Computed values

- Ta in Im-3m, #229, under uniaxial tension along [210], all other stress components relaxed: GGA-PBEsol true tensile stress (at 1% tensile strain) 1.76 GPa, true tensile stress (at 2.5% tensile strain) 4.26 GPa, true tensile stress (at 5% tensile strain) 8.26 GPa, true tensile stress (at 7.5% tensile strain) 11.2 GPa, true tensile stress (at 10% tensile strain) 13.2 GPa, true tensile stress (at 12.5% tensile strain) 15.5 GPa
- reaction MoCp(CO)2(NO)(g) + 3/2 N2H4(g) → Mo(s) + 4 HCN(g) + 3 CO(g) + 7/2 H2(g): ωB97M(2) with measured sublimation enthalpies (remark: the same calculation in ωB97M-V missed its lab check) reaction enthalpy at 298 K 3.29 eV